Relaxed structures from a DFT study of Si on Hf's site near the interface of HfO2 on Si(001)

They can include metastable forms and reference structures, such as a clean host or a free molecule. Learned potentials proposed many of the starting structures, and made any amorphous part.

A periodic cell (H4Hf38O90Si105), relaxed in r2SCAN:
237
Lattice="10.8885 0 0 0 10.8885 0 -0.3885 -0.5417 31.6355" pbc="T T T"
O 1.189 4.162 0.232
O 1.345 9.366 0.174
Si 7.607 8.393 0.335
Si 0.119 10.44 0.356
Si 2.4 3.08 0.48
Si 5.312 10.697 0.469
Si 10.86 5.196 0.611
Si 7.427 3.177 0.709
Si 5.81 4.974 0.697
Si 2.388 8.211 0.683
Si 1.214 1.306 1.607
Si 9.302 9.457 1.674
Si 6.529 1.332 1.831
Si 9.299 4.023 1.888
Si 3.963 4.09 1.897
Si 6.693 6.79 1.861
Si 3.909 9.475 1.908
Si 1.13 6.735 1.953
Si 2.521 0.017 3.149
Si 8.009 -0.03 3.095
Si 10.725 2.594 3.103
Si 5.289 8.104 3.224
Si 10.616 8.138 3.184
Si 5.209 2.652 3.266
Si 2.583 5.428 3.25
Si 8.049 5.465 3.265
Si 9.363 1.292 4.516
Si 1.192 3.996 4.507
Si 1.148 9.512 4.502
Si 6.67 9.501 4.519
Si 3.866 1.302 4.605
Si 6.63 4.053 4.552
Si 3.916 6.78 4.61
Si 9.382 6.785 4.639
Si 5.29 -0.056 5.901
Si 10.701 -0.049 5.912
Si 2.528 2.681 5.939
Si 8.012 2.675 5.884
Si 5.277 5.398 5.943
Si 10.764 5.38 5.911
Si 2.523 8.155 5.899
Si 7.995 8.152 5.936
Si 1.173 1.311 7.279
Si 6.651 1.312 7.27
Si 3.912 4.033 7.303
Si 9.38 4.029 7.255
Si 1.215 6.754 7.29
Si 6.645 6.775 7.281
Si 3.919 9.48 7.261
Si 9.362 9.486 7.307
Si 2.565 -0.043 8.611
Si 5.292 2.666 8.648
Si 10.726 2.681 8.64
Si 8.03 5.407 8.605
Si 5.269 8.116 8.636
Si 8.002 -0.043 8.666
Si 2.572 5.402 8.677
Si 10.728 8.11 8.651
Si 3.909 1.296 10.001
Si 9.382 1.327 10.011
Si 1.201 4.02 10.028
Si 6.681 4.057 9.969
Si 9.376 6.733 10.015
Si 3.956 6.753 10.033
Si 1.233 9.476 9.983
Si 6.62 9.469 10.015
Si -0.107 -0.033 11.338
Si 8.039 2.726 11.346
Si 5.249 -0.059 11.38
Si 2.57 2.651 11.39
Si 5.332 5.372 11.375
Si 10.747 5.388 11.399
Si 2.589 8.129 11.364
Si 7.971 8.068 11.356
Si 6.61 1.397 12.633
Si 9.384 9.466 12.592
Si 3.973 3.998 12.725
Si 1.276 6.74 12.722
Si 1.229 1.293 12.795
Si 9.396 4.035 12.79
Si 6.654 6.705 12.805
Si 3.91 9.46 12.794
Si 8.017 0.015 13.821
Si -0.157 8.119 13.959
Si 5.302 2.659 14.148
Si 2.688 5.382 14.092
Si 5.251 8.059 14.145
Si 2.578 -0.059 14.21
Si -0.089 2.7 14.162
Si 8.033 5.348 14.204
Si 6.713 9.561 15.17
Si 9.289 1.291 15.302
Si 9.52 6.733 15.412
Si 1.159 9.38 15.446
Si 1.361 4.052 15.511
Si 4.006 1.261 15.599
Si 6.64 3.994 15.606
Si 3.963 6.69 15.641
Si 8.169 8.314 16.428
Si 10.369 10.572 16.568
Si 0.389 5.819 16.714
Si 2.03 7.579 16.679
Si 5.613 -0.05 16.798
Si 7.739 2.271 16.787
Si 2.956 2.932 16.914
Si 5.194 5.172 17.107
O 9.199 9.476 17.2
O 6.701 1.087 17.337
O 7.063 7.611 17.345
O 4.079 3.992 17.576
O 10.639 0.394 18.028
H 8.439 2.815 17.98
O 5.106 9.882 18.046
H 2.234 7.993 18.086
O 0.051 5.318 18.21
O 2.413 2.323 18.335
O 5.787 5.714 18.535
Hf 6.087 7.92 19.062
Hf 9.265 10.198 19.317
Hf 1.062 1.326 19.478
O 7.778 8.935 19.5
O 1.81 10.271 19.514
O 4.039 7.877 19.625
O 10.594 2.747 19.797
O 8.642 6.074 19.803
Hf 3.785 9.957 19.8
Hf 10.144 4.779 19.942
O 8.063 0.832 19.976
O 4.344 1.039 20.013
O 6.002 2.974 20.05
O 10.249 8.695 20.113
Hf 3.949 3.151 20.207
O 2.52 4.528 20.507
Hf 6.894 4.927 20.484
O 8.535 3.704 20.677
O 6.609 7.032 20.743
O 10.542 0.315 20.776
Hf 6.248 0.995 20.844
O 5.644 9.781 20.781
O 2.106 1.937 21.106
O 4.86 5.002 21.068
Hf 3.429 6.582 21.15
Hf 8.547 7.818 21.236
Hf 9.261 1.951 21.393
Hf 0.876 9.458 21.446
O 0.375 5.183 21.519
O 1.635 7.541 21.508
O 2.984 10.026 21.691
O 8.129 9.777 22.055
O 7.361 1.922 22.288
O 4.087 2.82 22.252
Hf 1.683 3.759 22.306
O 9.151 6.19 22.375
O 4.461 7.655 22.391
O 6.896 4.814 22.548
O -0.204 2.758 22.595
O 10.303 8.505 22.554
O 5.293 0.447 22.826
Hf 3.224 0.815 22.785
Hf 5.799 9.028 22.809
O 3.07 5.395 22.936
Hf 0.199 6.688 22.934
O 7.312 7.761 23.102
O 1.035 -0.334 23.291
Hf 5.008 4.472 23.252
O 9.281 0.691 23.45
Si 8.647 10.042 23.622
O 2.068 2.2 23.721
Hf 7.841 5.991 23.963
Hf 0.239 1.425 24.128
O 0.907 4.961 24.065
Hf 6.771 1.427 24.161
O 1.602 7.686 24.327
O 7.141 10.279 24.297
O 5.875 3.153 24.512
O 5.669 5.97 24.535
O 3.202 -0.273 24.579
O 9.924 6.545 24.745
O 5.083 8.764 24.793
Hf 2.617 5.972 24.942
O 9.439 9.34 24.866
O 3.631 4.211 25.113
O 8.493 4.4 25.25
Hf 1.504 9.555 25.225
O 0.194 2.837 25.557
O 5.176 1.201 25.716
Hf 10.505 4.801 25.75
O 7.633 7.127 25.757
O 0.678 0.394 25.874
O 7.929 1.503 25.89
Hf 5.676 7.284 26.049
Hf 4.546 10.253 26.076
Hf 9.433 7.85 26.302
Hf 4.4 2.971 26.39
O 3.642 6.927 26.43
O 1.406 5.669 26.537
O 0.371 8.66 26.79
Hf 7.769 3.363 26.893
O 5.895 4.231 26.902
O 2.874 9.508 26.904
O 6.186 9.332 27.09
O 2.487 2.723 27.335
Hf 0.426 1.877 27.398
O 9.748 3.45 27.385
O 9.869 6.085 27.412
Hf 7.826 0.045 27.461
O 9.71 0.598 27.903
O 8.805 9.067 27.883
O 4.348 0.378 28.069
Hf 2.291 6.789 28.074
O 6.073 6.818 28.065
O 6.981 1.824 28.158
O 1.315 0.27 28.61
Hf -0.171 9.75 28.601
O 7.788 4.454 28.716
O 3.64 5.402 28.651
O 4.667 3.034 28.758
Hf 5.802 4.975 28.856
Hf 10.08 4.769 28.972
Hf 2.977 9.977 28.953
O 0.518 3.091 29.081
Hf 2.483 3.715 29.109
O 1.542 8.514 29.077
O 1.172 5.491 29.155
O 4.283 8.47 29.227
Hf 6.254 8.549 29.161
O 6.828 -0.348 29.28
Hf 5.476 1.261 29.389
O 7.452 7.429 30.42
O 10.11 10.093 30.47
O 4.309 -0.037 30.721
O 2.782 2.471 30.678
O 5.335 4.889 30.781
H 7.241 2.299 30.866
O 9.762 5.168 30.894
H 2.66 7.002 31.164
O 6.024 9.013 31.569

A periodic cell (H4Hf38O90Si105), relaxed in HSE06:
237
Lattice="10.8885 0 0 0 10.8885 0 -0.3885 -0.5417 31.6355" pbc="T T T"
O 6.547 9.687 0.031
O 1.398 9.439 0.138
O 1.253 4.245 0.245
Si 7.674 8.46 0.373
Si 0.157 10.488 0.351
Si 2.392 3.09 0.55
Si -0.003 5.242 0.623
Si 5.493 10.854 0.589
Si 2.442 8.296 0.676
Si 7.496 3.209 0.812
Si 5.856 4.978 0.795
Si 1.217 1.336 1.665
Si 9.376 9.491 1.713
Si 3.997 4.084 1.947
Si 9.363 4.071 1.947
Si 1.184 6.796 1.94
Si 6.738 6.841 1.889
Si 3.981 9.564 1.887
Si 6.66 1.396 2.01
Si 2.57 0.049 3.167
Si 8.113 -0.013 3.186
Si 10.759 2.628 3.163
Si 5.321 8.159 3.23
Si 10.678 8.167 3.211
Si 5.253 2.69 3.349
Si 2.618 5.465 3.254
Si 8.093 5.514 3.296
Si 1.24 4.033 4.53
Si 1.205 9.54 4.524
Si 6.718 9.52 4.547
Si 3.902 1.32 4.645
Si 9.432 1.319 4.591
Si 6.679 4.102 4.592
Si 3.959 6.815 4.612
Si 9.432 6.819 4.665
Si 5.331 -0.042 5.923
Si 8.047 2.7 5.915
Si 10.802 5.401 5.93
Si 2.566 8.172 5.913
Si 10.768 -0.033 5.953
Si 2.567 2.707 5.961
Si 5.313 5.437 5.96
Si 8.037 8.171 5.959
Si 1.228 1.332 7.307
Si 6.686 1.328 7.287
Si 9.42 4.048 7.272
Si 3.955 4.054 7.312
Si 1.255 6.77 7.301
Si 6.687 6.794 7.298
Si 3.963 9.489 7.274
Si 9.406 9.501 7.323
Si 2.611 -0.036 8.622
Si 10.76 2.691 8.648
Si 8.062 5.415 8.614
Si 5.307 8.124 8.644
Si 8.036 -0.034 8.671
Si 5.323 2.676 8.655
Si 2.606 5.409 8.68
Si 10.762 8.115 8.66
Si 3.948 1.299 10.008
Si 9.417 1.331 10.008
Si 1.235 4.024 10.028
Si 6.713 4.059 9.97
Si 9.408 6.735 10.018
Si 3.994 6.752 10.028
Si 1.27 9.481 9.981
Si 6.655 9.473 10.016
Si -0.078 -0.035 11.327
Si 8.068 2.719 11.335
Si 2.624 8.123 11.347
Si 5.285 -0.065 11.378
Si 2.592 2.642 11.383
Si -0.119 5.379 11.393
Si 5.357 5.364 11.368
Si 7.998 8.066 11.351
Si 6.65 1.384 12.621
Si 9.411 9.466 12.576
Si 3.995 3.983 12.708
Si 1.303 6.736 12.692
Si 1.251 1.281 12.786
Si 9.419 4.016 12.778
Si 6.681 6.694 12.788
Si 3.94 9.447 12.777
Si 8.054 0.007 13.819
Si -0.125 8.116 13.921
Si 5.324 2.63 14.113
Si 2.686 5.36 14.054
Si 5.279 8.044 14.123
Si 2.596 -0.087 14.184
Si -0.081 2.672 14.153
Si 8.052 5.328 14.176
Si 6.756 9.535 15.151
Si 9.319 1.258 15.328
Si 9.559 6.715 15.347
Si 1.172 9.363 15.428
Si 1.366 4.027 15.479
Si 4.033 1.217 15.552
Si 6.656 3.96 15.561
Si 3.963 6.663 15.577
Si 8.225 8.28 16.391
Si 2.037 7.543 16.631
Si 10.389 10.525 16.606
Si 0.388 5.795 16.676
Si 5.637 -0.087 16.764
Si 7.737 2.242 16.768
Si 2.952 2.871 16.842
Si 5.16 5.112 17.006
O 7.115 7.506 17.246
O 9.243 9.407 17.228
O 6.704 1.056 17.309
O 4.06 3.94 17.478
H 8.412 2.794 17.971
H 2.251 7.962 18.035
O 5.124 9.808 17.998
O -0.222 0.301 18.089
O 2.382 2.237 18.233
O -0.037 5.347 18.169
O 5.717 5.68 18.432
Hf 6.017 7.822 18.872
O 7.72 8.884 19.399
Hf 9.281 10.119 19.394
Hf 1.082 1.349 19.475
O 3.994 7.841 19.588
O 1.88 10.287 19.614
O -0.226 2.783 19.837
Hf 3.88 9.944 19.797
Hf 10.092 4.783 19.91
O 8.543 6.021 19.875
O 4.426 1.002 19.989
O 8.074 0.75 20.053
O 6.044 2.919 20.061
Hf 4.002 3.082 20.294
O 10.173 8.677 20.382
O 2.489 4.5 20.458
Hf 6.851 4.842 20.476
O 6.423 6.961 20.582
O 8.536 3.651 20.682
O 10.596 0.328 20.764
O 5.687 9.749 20.804
Hf 6.272 0.931 20.97
Hf 3.314 6.46 21.03
O 2.215 1.984 21.078
O 4.821 4.922 21.061
Hf 8.189 7.814 21.16
Hf 9.274 1.909 21.432
Hf 1.04 9.569 21.447
O 0.27 5.298 21.486
O 1.581 7.59 21.513
O 3.199 9.963 21.741
O 8.307 9.713 22.093
Hf 1.566 3.829 22.228
O 4.394 2.635 22.269
O 7.444 1.791 22.412
O 4.218 7.448 22.397
O 6.909 4.912 22.512
O 9.127 6.587 22.45
O -0.24 2.838 22.595
Hf 5.345 8.919 22.823
Hf 3.277 0.847 22.868
O 3.026 5.246 22.892
O 6.979 7.822 22.932
O 5.403 0.264 22.956
Hf 0.179 6.813 22.961
O -0.276 8.935 23.015
O 1.3 -0.05 23.113
Hf 5.046 4.451 23.308
O 9.563 0.587 23.372
Si 9.277 9.86 23.378
O 2.139 2.372 23.642
O 0.812 5.088 23.992
Hf 7.709 6.171 23.966
Hf 0.347 1.555 24.116
Hf 6.693 1.458 24.318
O 1.693 7.689 24.314
O 3.263 -0.357 24.529
O 5.604 6.004 24.502
O 6.163 3.297 24.564
O 9.912 6.71 24.765
O 5.054 8.691 24.822
Hf 2.584 5.921 24.904
O 8.934 9.402 24.875
O 3.664 4.208 25.108
O 8.454 4.616 25.177
Hf 1.559 9.559 25.203
O 4.765 1.475 25.511
O 0.23 2.958 25.54
O 6.653 -0.171 25.617
O 8.141 1.786 25.732
Hf 10.415 4.897 25.734
O 0.755 0.464 25.776
O 7.499 7.152 25.795
Hf 4.676 10.349 26.013
Hf 5.54 7.227 26.229
Hf 9.299 7.933 26.305
O 1.332 5.646 26.488
O 3.539 6.81 26.475
Hf 4.222 3.039 26.566
O 0.224 8.832 26.633
Hf 7.64 3.512 26.721
O 2.88 9.438 26.778
O 5.749 4.365 26.934
Hf 7.813 0.169 27.241
O 9.649 3.552 27.286
O 5.68 9.008 27.273
Hf 0.343 1.953 27.357
O 2.35 2.808 27.435
O 9.793 6.172 27.417
O 9.71 0.653 27.791
O 8.72 9.173 27.837
O 6.867 1.894 27.909
O 4.258 0.423 27.988
Hf 2.137 6.669 28.069
O 5.907 6.784 28.275
O 1.255 0.278 28.546
Hf -0.279 9.817 28.567
O 7.716 4.468 28.694
Hf 2.867 9.926 28.702
O 4.592 3.041 28.803
O 3.487 5.359 28.776
Hf 5.715 4.925 28.946
O 1.429 8.469 28.895
O 6.779 -0.322 29.047
Hf 9.876 4.777 28.956
O 0.323 3.075 29.087
O 1.007 5.447 29.159
Hf 5.472 1.246 29.297
Hf 2.287 3.706 29.25
Hf 6.117 8.597 29.259
O 4.188 8.736 29.6
O 7.461 7.508 30.459
O 10.123 10.157 30.474
O 2.675 2.401 30.718
O 4.688 0.323 30.927
O 5.331 4.84 30.874
O 9.723 5.137 30.918
H 7.288 2.299 30.976
H 2.679 7.055 31.16

A periodic cell (H4Hf38O90Si105), relaxed in HSE06:
237
Lattice="10.8885 0 0 0 10.8885 0 -0.3885 -0.5417 31.6355" pbc="T T T"
O 1.29 9.368 0.206
O 1.17 4.168 0.311
Si 7.617 8.401 0.371
Si 0.109 10.482 0.408
Si 2.376 3.086 0.549
Si 5.324 10.72 0.451
Si 5.802 4.966 0.747
Si 10.842 5.205 0.66
Si 2.348 8.228 0.704
Si 7.416 3.178 0.763
Si 1.202 1.317 1.67
Si 9.292 9.477 1.708
Si 6.512 1.331 1.859
Si 9.283 4.026 1.924
Si 3.95 4.094 1.943
Si 6.679 6.8 1.885
Si 3.894 9.498 1.889
Si 1.112 6.747 1.987
Si 7.987 -0.027 3.12
Si 10.702 2.599 3.139
Si 2.516 0.015 3.171
Si 5.26 8.117 3.221
Si 10.595 8.146 3.208
Si 5.192 2.646 3.291
Si 2.563 5.436 3.275
Si 8.026 5.468 3.286
Si 9.339 1.292 4.536
Si 1.172 4 4.522
Si 1.134 9.511 4.514
Si 6.644 9.498 4.525
Si 3.851 1.295 4.624
Si 6.611 4.05 4.563
Si 3.897 6.791 4.616
Si 9.361 6.786 4.652
Si 5.27 -0.065 5.91
Si 10.68 -0.055 5.915
Si 2.505 2.676 5.94
Si 7.986 2.671 5.894
Si 5.25 5.395 5.938
Si 10.74 5.377 5.917
Si 7.967 8.147 5.935
Si 2.5 8.15 5.906
Si 1.152 1.306 7.272
Si 6.628 1.303 7.27
Si 3.887 4.026 7.294
Si 9.356 4.024 7.251
Si 1.192 6.746 7.288
Si 6.619 6.765 7.271
Si 3.896 9.47 7.259
Si 9.338 9.476 7.3
Si 2.538 -0.053 8.595
Si 5.261 2.654 8.633
Si 10.699 2.669 8.624
Si 7.998 5.395 8.588
Si 5.245 8.101 8.621
Si 10.698 8.096 8.638
Si 7.976 -0.057 8.655
Si 2.544 5.386 8.663
Si 6.651 4.04 9.944
Si 3.883 1.279 9.981
Si 9.36 1.311 9.987
Si 1.17 4.004 10.008
Si 3.933 6.732 10.006
Si 9.34 6.718 9.991
Si 1.204 9.466 9.956
Si 6.593 9.45 9.996
Si -0.138 -0.053 11.312
Si 8.009 2.701 11.306
Si 5.303 5.35 11.345
Si 7.941 8.05 11.333
Si 2.564 8.113 11.314
Si 5.223 -0.081 11.354
Si 2.533 2.623 11.357
Si 10.698 5.364 11.365
Si 6.599 1.366 12.596
Si 1.23 6.734 12.646
Si 9.349 9.452 12.566
Si 3.942 3.964 12.674
Si 1.196 1.265 12.764
Si 9.347 4.003 12.755
Si 6.626 6.68 12.77
Si 3.88 9.431 12.751
Si 7.991 -0.01 13.814
Si 10.709 8.106 13.909
Si 2.617 5.36 13.978
Si 5.281 2.62 14.084
Si -0.147 2.66 14.116
Si 5.225 8.035 14.098
Si 2.547 -0.099 14.162
Si 7.988 5.315 14.17
Si 6.689 9.523 15.158
Si 9.262 1.254 15.312
Si 9.504 6.704 15.336
Si 1.31 4.034 15.397
Si 1.119 9.361 15.415
Si 4.006 1.2 15.514
Si 3.881 6.646 15.507
Si 6.577 3.96 15.562
Si 8.178 8.276 16.385
Si 0.366 5.794 16.633
Si 2.002 7.546 16.607
Si 10.338 10.525 16.598
Si 2.875 2.853 16.734
Si 5.589 -0.092 16.791
Si 7.684 2.246 16.754
Si 5.026 5.115 16.973
O 9.189 9.404 17.225
O 6.677 1.045 17.312
O 7.106 7.526 17.301
O 3.952 3.913 17.448
O 2.182 2.142 18.008
H 8.373 2.795 17.95
H 2.271 7.931 18.014
O 5.095 9.821 18.038
O 10.614 0.28 18.089
O -0.008 5.332 18.137
O 5.523 5.764 18.376
Hf 5.962 7.836 18.89
Hf 1.099 1.348 19.444
Hf 9.247 10.139 19.378
O 7.693 8.896 19.492
O 10.598 2.744 19.748
O 3.998 7.941 19.687
O 1.833 10.279 19.677
O 8.63 6.001 19.816
O 4.433 1.106 19.882
Hf 10.201 4.752 19.891
Hf 3.862 10.048 19.911
O 6.069 2.996 20.033
O 8.061 0.677 20.168
Hf 4.013 3.187 20.321
O 2.608 4.674 20.492
O 6.485 6.89 20.525
O 10.081 8.723 20.47
Hf 6.891 4.81 20.568
O 8.607 3.702 20.667
O 10.597 0.344 20.808
O 2.163 2.231 20.902
O 5.68 9.89 20.886
Hf 6.21 1.047 21.011
Hf 8.362 7.604 21.024
O 4.907 4.96 21.201
Hf 3.451 6.592 21.197
Hf 9.325 1.969 21.398
O 0.382 5.331 21.453
Hf 1.036 9.701 21.59
O 1.602 7.736 21.656
O 3.099 10.289 21.789
Hf 1.648 3.886 22.225
O 7.487 1.992 22.306
O 4.386 2.643 22.252
O 9.234 6.377 22.415
O 4.422 7.663 22.443
O -0.183 2.853 22.585
O 6.999 4.784 22.599
O 7.274 7.773 22.791
Hf 5.731 9.057 22.908
O 5.444 0.4 23.017
O 3.13 5.318 22.974
Hf 0.209 6.834 23.008
O 10.228 8.984 23.043
O 7.623 10.171 23.202
Hf 3.42 0.823 23.299
O 1.251 -0.143 23.395
Hf 5.13 4.337 23.401
O 9.524 0.689 23.476
O 2.139 2.377 23.589
Si 9.132 9.979 23.762
O 0.871 5.117 24.008
Hf 7.862 6.11 23.975
Hf 7.176 1.305 24.204
Hf 0.373 1.602 24.179
O 1.625 7.707 24.384
O 5.785 5.932 24.53
O 3.388 10.023 24.466
O 6.056 2.916 24.633
O 9.961 6.728 24.804
O 5.433 8.714 24.859
Hf 2.649 5.983 24.954
O 3.749 4.244 25.166
O 8.558 4.552 25.219
Hf 1.605 9.555 25.338
O 4.061 1.302 25.36
O 9.055 9.697 25.362
O 0.382 2.996 25.591
O 7.664 7.196 25.74
O 6.52 0.165 25.754
O 8.426 1.726 25.765
Hf 10.537 4.906 25.781
O 0.867 0.511 25.864
Hf 4.686 10.274 26.032
Hf 5.718 7.203 26.202
O 3.671 6.934 26.426
Hf 4.319 2.92 26.475
Hf 9.418 7.87 26.479
O 1.446 5.728 26.552
Hf 7.81 3.397 26.802
O 0.338 8.757 26.777
O 5.919 4.215 26.928
O 2.933 9.505 26.926
Hf 7.947 0.013 27.228
O 9.812 3.544 27.341
O 5.931 9.015 27.251
Hf 0.459 1.937 27.419
O 2.479 2.817 27.44
O 9.88 6.132 27.473
O 9.805 0.62 27.855
O 7.027 1.783 27.935
O 4.42 0.409 27.978
O 8.845 9.081 28.006
Hf 2.384 6.805 28.149
O 6.135 6.708 28.191
O 1.371 0.314 28.64
O 7.854 4.378 28.736
O 3.677 5.376 28.697
Hf -0.15 9.826 28.679
O 4.725 2.983 28.812
Hf 5.861 4.857 28.908
Hf 3.019 10 28.899
Hf 10.076 4.765 29.012
O 6.872 -0.409 29.125
O 0.496 3.118 29.134
O 1.539 8.56 29.059
Hf 2.474 3.751 29.214
O 1.199 5.515 29.177
Hf 6.179 8.502 29.224
Hf 5.63 1.195 29.287
O 4.178 8.379 29.297
O 7.471 7.428 30.476
O 10.13 10.222 30.534
O 4.414 -0.031 30.658
O 2.743 2.482 30.753
O 5.334 4.84 30.827
H 7.226 2.299 30.913
O 9.77 5.167 30.932
H 2.601 7.009 31.184
O 6.035 9.023 31.595

A periodic cell (H4Hf38O90Si105, charge -1, net moment 1 μB), relaxed in HSE06:
237
Lattice="10.8885 0 0 0 10.8885 0 -0.3885 -0.5417 31.6355" pbc="T T T"
O 6.548 9.687 0.033
O 1.401 9.434 0.139
O 1.258 4.245 0.242
Si 7.673 8.458 0.377
Si 0.162 10.485 0.354
Si 2.396 3.088 0.559
Si 0.003 5.242 0.629
Si 5.5 10.857 0.6
Si 2.447 8.296 0.689
Si 7.499 3.208 0.821
Si 5.86 4.978 0.798
Si 1.221 1.334 1.674
Si 9.379 9.489 1.719
Si 6.74 6.84 1.897
Si 3.986 9.566 1.899
Si 6.665 1.396 2.025
Si 4.001 4.084 1.955
Si 9.368 4.071 1.954
Si 1.188 6.794 1.953
Si 2.574 0.049 3.183
Si 8.119 -0.015 3.199
Si 10.763 2.627 3.176
Si 5.326 8.158 3.243
Si 10.682 8.166 3.223
Si 2.623 5.463 3.269
Si 8.097 5.513 3.307
Si 5.257 2.69 3.364
Si 1.246 4.03 4.548
Si 1.209 9.539 4.541
Si 9.438 1.318 4.607
Si 6.684 4.101 4.609
Si 3.965 6.814 4.629
Si 6.723 9.518 4.564
Si 3.906 1.32 4.663
Si 9.436 6.818 4.68
Si 5.336 -0.043 5.942
Si 8.053 2.698 5.933
Si 10.807 5.4 5.947
Si 2.571 8.17 5.932
Si 10.773 -0.034 5.973
Si 2.571 2.705 5.982
Si 5.32 5.437 5.981
Si 8.042 8.17 5.978
Si 1.232 1.329 7.331
Si 6.693 1.326 7.307
Si 9.427 4.046 7.293
Si 3.961 4.053 7.334
Si 1.261 6.767 7.322
Si 6.695 6.793 7.322
Si 3.969 9.486 7.296
Si 9.412 9.5 7.346
Si 2.616 -0.04 8.643
Si 8.072 5.415 8.634
Si 8.041 -0.035 8.692
Si 5.33 2.675 8.674
Si 10.765 2.689 8.671
Si 2.612 5.408 8.701
Si 5.314 8.123 8.666
Si 10.77 8.113 8.68
Si 3.955 1.296 10.026
Si 9.42 1.329 10.032
Si 6.721 4.059 9.988
Si 9.419 6.733 10.041
Si 1.276 9.477 10.005
Si 6.661 9.473 10.038
Si 1.241 4.024 10.05
Si 4 6.75 10.051
Si -0.074 -0.038 11.339
Si 8.072 2.72 11.349
Si 5.289 -0.064 11.391
Si 2.599 2.639 11.394
Si -0.105 5.381 11.41
Si 5.364 5.361 11.38
Si 2.63 8.117 11.364
Si 8.007 8.065 11.361
Si 6.65 1.387 12.632
Si 9.418 9.463 12.59
Si 4.009 3.972 12.719
Si 1.323 6.724 12.717
Si 1.258 1.277 12.796
Si 9.431 4.015 12.789
Si 6.69 6.691 12.796
Si 3.946 9.446 12.79
Si 8.059 0.008 13.802
Si -0.115 8.111 13.907
Si 5.327 2.624 14.114
Si 2.705 5.348 14.054
Si 5.288 8.039 14.121
Si 2.599 -0.087 14.185
Si -0.069 2.671 14.155
Si 8.061 5.328 14.174
Si 6.757 9.545 15.14
Si 9.319 1.256 15.314
Si 9.57 6.72 15.335
Si 1.169 9.361 15.417
Si 1.379 4.03 15.485
Si 4.036 1.217 15.559
Si 6.662 3.955 15.552
Si 3.978 6.652 15.579
Si 8.234 8.289 16.36
Si 2.043 7.541 16.606
Si 10.391 10.527 16.579
Si 7.74 2.237 16.748
Si 0.394 5.804 16.657
Si 5.644 -0.085 16.751
Si 2.967 2.88 16.846
Si 5.178 5.104 16.996
O 7.14 7.507 17.238
O 9.246 9.413 17.223
O 6.71 1.054 17.313
O 4.082 3.937 17.508
H 8.419 2.793 17.95
H 2.262 7.969 18.008
O 5.132 9.805 17.996
O -0.213 0.306 18.072
O -0.041 5.353 18.156
O 2.414 2.26 18.264
O 5.75 5.671 18.428
Hf 6.024 7.824 18.837
Hf 1.075 1.349 19.45
O 7.713 8.894 19.393
Hf 9.277 10.123 19.364
O 3.996 7.841 19.581
O 1.882 10.294 19.611
O -0.221 2.79 19.837
Hf 3.884 9.941 19.78
Hf 10.089 4.793 19.886
O 8.545 6.036 19.88
O 8.07 0.75 20.046
O 4.415 1.002 19.986
O 6.03 2.921 20.046
Hf 3.981 3.084 20.237
O 2.475 4.508 20.442
Hf 6.838 4.854 20.436
O 10.165 8.691 20.377
O 8.524 3.654 20.646
O 6.415 6.973 20.565
O 10.591 0.335 20.749
O 5.682 9.765 20.807
Hf 6.266 0.949 20.956
O 4.808 4.927 21.029
Hf 3.309 6.465 21.01
O 2.204 1.986 21.067
Hf 8.175 7.824 21.151
Hf 9.271 1.92 21.406
Hf 1.032 9.575 21.433
O 0.256 5.301 21.478
O 1.571 7.595 21.503
O 3.199 9.959 21.735
O 8.295 9.711 22.105
O 4.38 2.647 22.236
Hf 1.559 3.829 22.205
O 7.446 1.798 22.399
O 4.209 7.445 22.388
O 6.897 4.927 22.484
O 9.119 6.605 22.453
O -0.25 2.842 22.588
Hf 3.273 0.859 22.838
Hf 5.328 8.926 22.805
O 3.018 5.245 22.877
O 6.958 7.82 22.924
O 5.395 0.282 22.956
Hf 0.173 6.816 22.95
O -0.275 8.942 23.016
O 1.297 -0.044 23.1
Hf 5.039 4.45 23.272
O 9.559 0.589 23.371
Si 9.273 9.863 23.378
O 2.134 2.379 23.628
O 0.808 5.091 23.984
Hf 7.693 6.171 23.952
Hf 0.345 1.56 24.103
Hf 6.696 1.461 24.304
O 1.695 7.693 24.306
O 3.259 -0.33 24.523
O 6.155 3.296 24.518
O 5.592 6 24.492
O 9.914 6.711 24.763
O 5.043 8.698 24.811
Hf 2.581 5.919 24.888
O 8.932 9.404 24.876
O 3.657 4.207 25.1
O 8.444 4.62 25.178
Hf 1.558 9.567 25.185
O 4.78 1.487 25.531
O 0.225 2.96 25.533
O 6.653 -0.17 25.612
O 8.133 1.791 25.732
Hf 10.41 4.901 25.726
O 0.752 0.47 25.767
O 7.494 7.156 25.784
Hf 4.675 10.357 26.004
Hf 5.533 7.233 26.213
Hf 9.297 7.935 26.296
O 1.33 5.643 26.479
O 3.536 6.806 26.467
Hf 4.211 3.046 26.564
O 0.22 8.839 26.621
Hf 7.643 3.51 26.727
O 2.878 9.441 26.763
O 5.752 4.352 26.928
Hf 7.811 0.167 27.239
Hf 0.34 1.953 27.348
O 9.651 3.554 27.284
O 5.67 9.007 27.266
O 2.343 2.804 27.439
O 9.794 6.173 27.415
O 9.71 0.649 27.785
O 8.719 9.17 27.834
O 6.887 1.891 27.928
O 4.259 0.418 27.991
Hf 2.136 6.66 28.059
O 5.901 6.779 28.264
O 1.255 0.273 28.538
Hf -0.28 9.813 28.562
O 7.717 4.472 28.693
Hf 2.866 9.92 28.687
O 4.594 3.036 28.802
O 3.486 5.349 28.768
Hf 5.711 4.921 28.944
O 1.428 8.461 28.881
O 6.776 -0.332 29.041
Hf 9.876 4.777 28.957
O 0.318 3.069 29.087
O 1.007 5.442 29.155
Hf 5.475 1.242 29.299
Hf 2.28 3.699 29.256
Hf 6.112 8.591 29.255
O 4.184 8.735 29.597
O 7.453 7.505 30.459
O 10.133 10.151 30.472
O 2.675 2.396 30.723
O 4.702 0.328 30.935
O 5.338 4.837 30.872
O 9.732 5.136 30.918
H 7.281 2.292 30.983
H 2.686 7.055 31.172
